At the HLE17 level, the (11-20) surface of HgGa4As4S (space group R3m) (8.0 Å film) shows an electron affinity of 4.87 eV.
At the hybrid DFT (HSE06) level, a (100) slab of RbNa2SbO4 (space group I-42m) (thickness t = 5.9 Å) shows an electron affinity of 2.49 eV.
At the DFT (r2SCAN) level, the (100) surface of BaI4 (space group P-1) (5.7 Å film) shows an electron affinity of 4.59 eV.
According to r²SCAN+D4, a (11-20) slab of KInO2 (space group P63/mmc) (thickness t = 6.6 Å) has an electron affinity of 2.10 eV.